Computed values

Q: What does GGA-PBEsol give for GaAlAs2 (space group Pmm2)?
A: The formation energy from the elements is -0.37 eV atom⁻¹.